[transition-state theory on PBEsol with r2SCAN+rVV10's prefactor] one adsorbed Hf atom on an Pt(100) substrate (remark: the same calculation in r2SCAN+rVV10 missed its lab check on barriers): rate per path of hopping in the easiest direction (25 °C) = 1.4e-15 s⁻¹, rate per path of hopping in the easiest direction (100 °C) = 4.1e-10 s⁻¹, rate per path of hopping in the easiest direction (250 °C) = 0.00071 s⁻¹, rate per path of hopping in the easiest direction (400 °C) = 2.1 s⁻¹
[transition-state theory on HSE06//r2SCAN+rVV10 with r2SCAN+rVV10's prefactor] Ga/1T-PtSe2 monolayer (single adatom) (remark: the same calculation in r2SCAN+rVV10 missed its lab check on barriers; the program warned about an electronic state; may depend on the cell and k-mesh; only a scale, as the barrier is under 3 kT): rate per path of hopping in the easiest direction (400 °C) = 1.7e+11 s⁻¹
[transition-state theory on rev-vdW-DF2 with r2SCAN+rVV10's prefactor] a single P adatom on bare monoclinic HfO2(-111) (remark: the same calculation in r2SCAN+rVV10 missed its lab check on barriers): rate per path of hopping in the easiest direction (25 °C) = 9.6e-08 s⁻¹, rate per path of hopping in the easiest direction (100 °C) = 0.00086 s⁻¹, rate per path of hopping in the easiest direction (250 °C) = 28 s⁻¹, rate per path of hopping in the easiest direction (400 °C) = 8800 s⁻¹
[transition-state theory on r2SCAN+rVV10] one adsorbed Na atom on an Mo(110) substrate (remark: this method missed its lab check on barriers; only a scale, as the barrier is under 3 kT): rate per path of hopping in the easiest direction (25 °C) = 3.1e+11 s⁻¹, rate per path of hopping in the easiest direction (100 °C) = 4.1e+11 s⁻¹, rate per path of hopping in the easiest direction (250 °C) = 5.5e+11 s⁻¹, rate per path of hopping in the easiest direction (400 °C) = 6.5e+11 s⁻¹
[transition-state theory on r2SCAN+rVV10] individual Ti atom on an uncovered MgO(100) substrate (remark: this method missed its lab check on barriers): rate per path of hopping in the easiest direction (25 °C) = 17 s⁻¹, rate per path of hopping in the easiest direction (100 °C) = 2300 s⁻¹, rate per path of hopping in the easiest direction (250 °C) = 590000 s⁻¹, rate per path of hopping in the easiest direction (400 °C) = 1.3e+07 s⁻¹
[transition-state theory on r2SCAN+rVV10 with PBEsol's prefactor] one adsorbed V atom on an Hf(0001) substrate (remark: this method missed its lab check on barriers; the slab's magnetism may be an artefact; only a scale, as the barrier is under 3 kT): rate per path of hopping in the easiest direction (100 °C) = 9.1e+10 s⁻¹, rate per path of hopping in the easiest direction (250 °C) = 2.1e+11 s⁻¹, rate per path of hopping in the easiest direction (400 °C) = 3.4e+11 s⁻¹
[transition-state theory on PBEsol with r2SCAN+rVV10's prefactor] single aluminum adatom on iridium (111) subjected to 1.5% in-plane biaxial compression (remark: not checked against measurements): rate per path of hopping in the easiest direction (25 °C) = 1.5e+09 s⁻¹, rate per path of hopping in the easiest direction (100 °C) = 7.3e+09 s⁻¹, rate per path of hopping in the easiest direction (250 °C) = 4.6e+10 s⁻¹, rate per path of hopping in the easiest direction (400 °C) = 1.3e+11 s⁻¹
[transition-state theory on r2SCAN+rVV10 with RPBE's prefactor] single Ti atom adsorbed on the Co(0001) surface at a biaxial tensile strain of 1.5% (remark: not checked against measurements; only a scale, as the barrier is under 3 kT): rate per path of hopping in the easiest direction (250 °C) = 1.7e+11 s⁻¹, rate per path of hopping in the easiest direction (400 °C) = 3.2e+11 s⁻¹
[transition-state theory on HSE06//r2SCAN+rVV10 with r2SCAN+rVV10's prefactor] a single Mn adatom on monolayer MoS2 under 3% of biaxial tension (remark: the same calculation in r2SCAN+rVV10 missed its lab check on barriers; the program warned about an electronic state; may depend on the cell and k-mesh; assumes that the spin changes freely along the path; functionals disagree on its spin): rate per path of hopping in the easiest direction (25 °C) = 8.2e+08 s⁻¹, rate per path of hopping in the easiest direction (100 °C) = 4.2e+09 s⁻¹, rate per path of hopping in the easiest direction (250 °C) = 2.7e+10 s⁻¹, rate per path of hopping in the easiest direction (400 °C) = 7.8e+10 s⁻¹
[transition-state theory on RPBE with PBEsol's prefactor] single copper adatom on Ta(110) whose surface layer is a quarter Mn (remark: not checked against measurements; the clean slab's structure differs between functionals; the added element's arrangement is assumed): rate per path of hopping in the easiest direction (25 °C) = 9600 s⁻¹, rate per path of hopping in the easiest direction (100 °C) = 460000 s⁻¹, rate per path of hopping in the easiest direction (250 °C) = 3.8e+07 s⁻¹, rate per path of hopping in the easiest direction (400 °C) = 4.4e+08 s⁻¹
[transition-state theory on RPBE with PBEsol's prefactor] one adsorbed Bi atom on an Pd(111) substrate (remark: the same calculation in r2SCAN+rVV10 missed its lab check on barriers; the slab's magnetism may be an artefact; only a scale, as the barrier is under 3 kT): rate per path of hopping in the easiest direction (250 °C) = 1.5e+11 s⁻¹, rate per path of hopping in the easiest direction (400 °C) = 2.5e+11 s⁻¹
[transition-state theory on PBEsol] single W adatom on one layer of pseudomorphic Ir on Rh(111) (remark: not checked against measurements; the added element's arrangement is assumed): rate per path of hopping in the easiest direction (25 °C) = 220 s⁻¹, rate per path of hopping in the easiest direction (100 °C) = 24000 s⁻¹, rate per path of hopping in the easiest direction (250 °C) = 5.1e+06 s⁻¹, rate per path of hopping in the easiest direction (400 °C) = 9.8e+07 s⁻¹
[transition-state theory on r2SCAN+rVV10] individual Y atom on an uncovered GaN(10-10) substrate (remark: this method missed its lab check on barriers; the adatom is metastable, as it's lower once it enters or rearranges the surface): rate per path of hopping in the easiest direction (25 °C) = 0.0081 s⁻¹, rate per path of hopping in the easiest direction (100 °C) = 7.7 s⁻¹, rate per path of hopping in the easiest direction (250 °C) = 19000 s⁻¹, rate per path of hopping in the easiest direction (400 °C) = 1.5e+06 s⁻¹
[transition-state theory on rev-vdW-DF2 with r2SCAN+rVV10's prefactor] lone manganese adatom on monolayer WS2 (remark: the same calculation in r2SCAN+rVV10 missed its lab check on barriers; assumes that the spin changes freely along the path; functionals disagree on its spin): rate per path of hopping in the easiest direction (25 °C) = 4.7e+07 s⁻¹, rate per path of hopping in the easiest direction (100 °C) = 4.4e+08 s⁻¹, rate per path of hopping in the easiest direction (250 °C) = 5.6e+09 s⁻¹, rate per path of hopping in the easiest direction (400 °C) = 2.3e+10 s⁻¹
[transition-state theory on PBEsol] single cobalt adatom on Ru(0001) whose surface layer is a quarter Bi (remark: not checked against measurements; the adatom is metastable, as it's lower once it enters or rearranges the surface; the clean slab's structure differs between functionals; the added element's arrangement is assumed): rate per path of hopping in the easiest direction (25 °C) = 0.00043 s⁻¹, rate per path of hopping in the easiest direction (100 °C) = 0.73 s⁻¹, rate per path of hopping in the easiest direction (250 °C) = 3600 s⁻¹, rate per path of hopping in the easiest direction (400 °C) = 400000 s⁻¹
[transition-state theory on r2SCAN+rVV10 with RPBE's prefactor] a single Ti adatom on Fe(100) (remark: this method missed its lab check on barriers; functionals disagree on its spin): rate per path of hopping in the easiest direction (25 °C) = 28000 s⁻¹, rate per path of hopping in the easiest direction (100 °C) = 1.3e+06 s⁻¹, rate per path of hopping in the easiest direction (250 °C) = 1e+08 s⁻¹, rate per path of hopping in the easiest direction (400 °C) = 1.1e+09 s⁻¹
[transition-state theory on r2SCAN+rVV10] a single Cu adatom on Au(111) under 1.5% of biaxial tension (remark: not checked against measurements): rate per path of hopping in the easiest direction (25 °C) = 3e+10 s⁻¹, rate per path of hopping in the easiest direction (100 °C) = 7.5e+10 s⁻¹
[transition-state theory on PBEsol with r2SCAN+rVV10's prefactor] one adsorbed Mn atom on an Nb(100) substrate (remark: the same calculation in r2SCAN+rVV10 missed its lab check on barriers; functionals disagree on its spin): rate per path of hopping in the easiest direction (25 °C) = 5e-07 s⁻¹, rate per path of hopping in the easiest direction (100 °C) = 0.0030 s⁻¹, rate per path of hopping in the easiest direction (250 °C) = 63 s⁻¹, rate per path of hopping in the easiest direction (400 °C) = 16000 s⁻¹
[transition-state theory on RPBE with r2SCAN+rVV10's prefactor] single titanium adatom on aluminum (111) subjected to 1.5% in-plane biaxial compression (remark: not checked against measurements; only a scale, as the barrier is under 3 kT): rate per path of hopping in the easiest direction (250 °C) = 1.8e+11 s⁻¹, rate per path of hopping in the easiest direction (400 °C) = 3.3e+11 s⁻¹
[transition-state theory on PBEsol with r2SCAN+rVV10's prefactor] isolated Na_ad on H:Si(100)-(2×1) (one Si–H bond per dimer atom) (remark: the same calculation in r2SCAN+rVV10 missed its lab check on barriers; only a scale, as the barrier is under 3 kT): rate per path of hopping in the easiest direction (25 °C) = 1.5e+11 s⁻¹, rate per path of hopping in the easiest direction (100 °C) = 2.1e+11 s⁻¹, rate per path of hopping in the easiest direction (250 °C) = 3.1e+11 s⁻¹, rate per path of hopping in the easiest direction (400 °C) = 3.9e+11 s⁻¹
[transition-state theory on HSE06//r2SCAN+rVV10 with r2SCAN+rVV10's prefactor] a single Cr adatom on monolayer MoSe2 (remark: the same calculation in r2SCAN+rVV10 missed its lab check on barriers; only a scale, as the barrier is under 3 kT): rate per path of hopping in the easiest direction (400 °C) = 3.3e+11 s⁻¹
[transition-state theory on RPBE with r2SCAN+rVV10's prefactor] one adsorbed Cl atom on an W(100) substrate (remark: the same calculation in r2SCAN+rVV10 missed its lab check on barriers; the search for paths was incomplete): rate per path of hopping in the easiest direction (25 °C) = 1.8e+08 s⁻¹, rate per path of hopping in the easiest direction (100 °C) = 1.4e+09 s⁻¹, rate per path of hopping in the easiest direction (250 °C) = 1.5e+10 s⁻¹, rate per path of hopping in the easiest direction (400 °C) = 5.7e+10 s⁻¹
[transition-state theory on r2SCAN+rVV10 with PBEsol's prefactor] a single Ti adatom on Ti(0001) under 1.5% of biaxial tension (remark: not checked against measurements): rate per path of hopping in the easiest direction (25 °C) = 6.6e+07 s⁻¹, rate per path of hopping in the easiest direction (100 °C) = 4.7e+08 s⁻¹, rate per path of hopping in the easiest direction (250 °C) = 4.5e+09 s⁻¹, rate per path of hopping in the easiest direction (400 °C) = 1.6e+10 s⁻¹
[transition-state theory on r2SCAN+rVV10 with PBEsol's prefactor] one adsorbed P atom on an Zr(0001) substrate (remark: this method missed its lab check on barriers; the slab's magnetism may be an artefact): rate per path of hopping in the easiest direction (25 °C) = 7.2e+09 s⁻¹, rate per path of hopping in the easiest direction (100 °C) = 2.8e+10 s⁻¹, rate per path of hopping in the easiest direction (250 °C) = 1.3e+11 s⁻¹, rate per path of hopping in the easiest direction (400 °C) = 3.1e+11 s⁻¹